Compound  System  Method  Remark  Transition-state energy referenced to the reactants at infinite separation [eV]  Activation barrier relative to the adsorbed state [eV]
amorphous SiO2 with 4.1 OH/nm²  reaction [CH2O3S]H* + RuO4 → [CH2O3S]ORuO2(OH)* at a full inhibitor layer of methanesulfonic acid (bound by MeSO3H + OH* → CH3SO3* + H2O; 3.4 per nm²), less one molecule per cell,, 1.45 nm² of surface per supercell  rev-vdW-DF2//r2SCAN+rVV10  not checked against measurements; an unconfirmed saddle; one patch of a glass that a learned potential made; the slab has a lower form  0.97  1.45